BaLaLuO2 (space group P4/mmm, No. 123), 1 + 1 superlattice
functional: SevenNet-0 (machine-learned potential)
E_f: -2.32 eV per atom

ordered ZnS0.5Se0.5 (space group I-42d, No. 122)
functional: PET-OMat-S (machine-learned potential)
E_f: -0.76 eV per atom